Computed values

HSE06 on r2SCAN geometries predicts that an In atom (bonded to 5 O; to 6 O without the defect; 2.36 Å from the defect) at an O vacancy holding one H (charge +1; as H on metal; the missing O was bonded to 4 In; nearest metals In at 1.9 Å, In at 2.4 Å, In at 2.4 Å, In at 2.8 Å and Zn at 3.5 Å) in indium zinc oxide (amorphous, 2 In per 1 Zn) (remark: such values missed their lab check, which had only other elements; a learned potential made the glass) has a C_Q(¹¹⁵In) of -106 MHz.
HSE06 on r2SCAN geometries predicts that an In atom (bonded to 6 O; 3.52 Å from the defect) at interstitial H (charge +1; as a hydroxyl; nearest metals Zn at 2.4 Å, Zn at 2.5 Å, In at 2.6 Å, Ga at 2.6 Å and Ga at 2.8 Å) in amorphous In-Ga-Zn oxide (In:Ga:Zn = 4:1:1) (remark: such values missed their lab check, which had only other elements; a learned potential made the glass) has a C_Q(¹¹⁵In) of -107 MHz.
HSE06 on r2SCAN geometries predicts that an In atom (bonded to 5 O; to 4 O without the defect; 2.99 Å from the defect) at interstitial H (charge -1; as a hydroxyl; nearest metals Ga at 2.4 Å, Ga at 2.4 Å, In at 3.0 Å, In at 3.0 Å and Zn at 3.3 Å) in a-InGaZnO (In:Ga:Zn = 3:1:1) (remark: such values missed their lab check, which had only other elements; a learned potential made the glass; metals trap two of the electrons, and in HSE06 such forms are almost never as stable as charge +1; includes a lasting rearrangement of the glass) has a C_Q(¹¹⁵In) of -267 MHz.
LAK on r2SCAN geometries gives an In atom (bonded to 5 O; to 4 O without the defect; 2.59 Å from the defect) at interstitial H (charge -1; as a hydroxyl; nearest metals In at 2.3 Å, In at 2.6 Å, In at 2.7 Å, In at 2.9 Å and In at 3.0 Å) in am-In₂O₃ (remark: such values missed their lab check, which had only other elements; a learned potential made the glass; metals trap two of the electrons, and in HSE06 such forms are almost never as stable as charge +1; includes a lasting rearrangement of the glass) a C_Q(¹¹⁵In) of -173 MHz.
LAK on r2SCAN geometries predicts that an In atom (bonded to 5 O; to 6 O without the defect; 3.84 Å from the defect) at interstitial H (charge -1; as a hydroxyl; nearest metals In at 2.6 Å, Ga at 2.6 Å, In at 2.6 Å, In at 2.6 Å and Ga at 2.9 Å) in a-InGaZnO (In:Ga:Zn = 3:2:1) (remark: such values missed their lab check, which had only other elements; a learned potential made the glass; it may ionize in a larger cell; metals trap two of the electrons, and in HSE06 such forms are almost never as stable as charge +1) has a C_Q(¹¹⁵In) of 274 MHz.
HSE06 on r2SCAN geometries gives an In atom (bonded to 6 O; 3.72 Å from the defect) at an O vacancy (charge +2; the missing O was bonded to 2 In and 2 Zn; nearest metals Zn at 1.8 Å, In at 2.6 Å, Zn at 2.6 Å, In at 2.7 Å and In at 3.4 Å) in a-InGaZnO (In:Ga:Zn = 2:1:3) (remark: such values missed their lab check, which had only other elements; a learned potential made the glass; includes a lasting rearrangement of the glass) a C_Q(¹¹⁵In) of -263 MHz.
LAK on r2SCAN geometries predicts that an In atom (bonded to 6 O; to 5 O without the defect; 3.25 Å from the defect) at interstitial H (charge -1; as a hydroxyl; nearest metals Zn at 2.4 Å, In at 2.6 Å, In at 2.9 Å, In at 3.0 Å and In at 3.0 Å) in indium zinc oxide (amorphous, 5 In per 1 Zn) (remark: such values missed their lab check, which had only other elements; a learned potential made the glass; the structure isn't a minimum in HSE06; it may ionize in a larger cell; metals trap two of the electrons, and in HSE06 such forms are almost never as stable as charge +1; includes a lasting rearrangement of the glass) has a C_Q(¹¹⁵In) of 174 MHz.
LAK on r2SCAN geometries gives an In atom (bonded to 5 O; 2.88 Å from the defect) at an O vacancy holding two H (charge +2; as one H on metal and a hydroxyl; the missing O was bonded to 1 In and 2 Zn; nearest metals Zn at 1.9 Å, Zn at 2.0 Å, In at 2.2 Å, Zn at 2.7 Å and Zn at 3.1 Å) in a-InGaZnO (In:Ga:Zn = 5:1:6) (remark: such values missed their lab check, which had only other elements; a learned potential made the glass) a C_Q(¹¹⁵In) of 279 MHz.
r²SCAN gives an In atom (bonded to 6 O; 3.59 Å from the defect) at interstitial H (charge -1; as a hydroxyl; nearest metals Ga at 2.4 Å, In at 2.6 Å, Ga at 2.7 Å, Ga at 2.8 Å and Ga at 3.1 Å) in indium gallium oxide (amorphous, 1 In per 2 Ga) (remark: such values missed their lab check, which had only other elements; a learned potential made the glass; metals trap two of the electrons, and in HSE06 such forms are almost never as stable as charge +1; includes a lasting rearrangement of the glass) a C_Q(¹¹⁵In) of -181 MHz and a quadrupole asymmetry parameter η of 0.84.
r²SCAN predicts that an In atom (bonded to 6 O; 2.67 Å from the defect) at an O vacancy holding one H (charge +1; as H on metal; the missing O was bonded to 3 In and 1 Ga; nearest metals In at 2.5 Å, In at 2.5 Å, In at 2.7 Å, Ga at 2.7 Å and In at 3.0 Å) in amorphous In-Ga oxide (In:Ga = 1:1) (remark: such values missed their lab check, which had only other elements; a learned potential made the glass; includes a lasting rearrangement of the glass) has a C_Q(¹¹⁵In) of -205 MHz and a quadrupole asymmetry parameter η of 0.77.
HSE06 on r2SCAN geometries gives an In atom (with a share of the trapped electrons; neighbours O at 2.17, 2.20, 2.23 and 2.44 Å; nearest metal In at 2.83 Å; 1.68 Å from the defect) at an O vacancy (charge 0; the missing O was bonded to 2 In and 1 Ga; nearest metals In at 1.7 Å, In at 1.9 Å, Ga at 2.0 Å, In at 3.6 Å and In at 3.8 Å) in indium gallium oxide (amorphous, 2 In per 1 Ga) (remark: such values missed their lab check, which had only other elements; a learned potential made the glass) a C_Q(¹¹⁵In) of -202 MHz and a quadrupole asymmetry parameter η of 0.64.
HSE06 on r2SCAN geometries gives an In atom (bonded to 5 O; 3.99 Å from the defect) at interstitial H (charge +1; as a hydroxyl; nearest metals Zn at 2.5 Å, In at 2.6 Å, In at 2.7 Å, Zn at 2.9 Å and In at 3.1 Å) in a-InGaZnO (In:Ga:Zn = 2:1:2) (remark: such values missed their lab check, which had only other elements; a learned potential made the glass) a C_Q(¹¹⁵In) of -214 MHz.
LAK on r2SCAN geometries predicts that an In atom (bonded to 5 O at 2.06 to 2.27 Å) in indium gallium oxide (amorphous, 3 In per 1 Ga) (pristine structure from quench run 8) (remark: such values missed their lab check, which had only other elements; a learned potential made the glass) has a C_Q(¹¹⁵In) of 383 MHz.
HSE06 on r2SCAN geometries predicts that an In atom (bonded to 5 O; 3.93 Å from the defect) at an O vacancy (charge +2; the missing O was bonded to 2 In and 2 Zn; nearest metals Zn at 1.8 Å, Zn at 2.0 Å, In at 2.4 Å, In at 2.4 Å and Ga at 3.1 Å) in amorphous In-Ga-Zn oxide (In:Ga:Zn = 5:1:3) (remark: such values missed their lab check, which had only other elements; a learned potential made the glass; includes a lasting rearrangement of the glass) has a C_Q(¹¹⁵In) of 194 MHz.
LAK on r2SCAN geometries gives an In atom (bonded to 5 O at 2.07 to 2.19 Å) in a-InGaZnO (In:Ga:Zn = 1:2:1) (pristine structure from quench run 7) (remark: such values missed their lab check, which had only other elements; a learned potential made the glass; the sign means little, as η is near 1) a C_Q(¹¹⁵In) of -261 MHz.
LAK on r2SCAN geometries gives an In atom (bonded to 5 O; 3.52 Å from the defect) at interstitial H (charge -1; as a hydroxyl; nearest metals Zn at 2.5 Å, Zn at 2.6 Å, Zn at 2.7 Å, Zn at 2.8 Å and Zn at 2.9 Å) in indium zinc oxide (amorphous, 1 In per 2 Zn) (remark: such values missed their lab check, which had only other elements; a learned potential made the glass; it may ionize in a larger cell; metals trap two of the electrons, and in HSE06 such forms are almost never as stable as charge +1; includes a lasting rearrangement of the glass) a C_Q(¹¹⁵In) of 166 MHz.